triclinic SiAsS (P-1) (+2.4% uniaxial strain parallel to [100]) was studied in rev-vdW-DF2 (remark: without LO-TO splitting), where its highest zone-center phonon frequency equals 517 cm-1.